{"formula": "C₂H₄(ads) → 2 CH₂(ads) on Ni₂Al₃(101̄1) with Al termination", "xc": "rev-vdW-DF2", "C-C distance in the transition state (breaking bond) [Å]": 2.36, "magnitude of the transition state's imaginary frequency (rigid slab) [cm-1]": 383, "net Bader charge on the adsorbate in the transition state [e]": -1.94, "zero-point correction to the forward barrier [eV]": -0.11}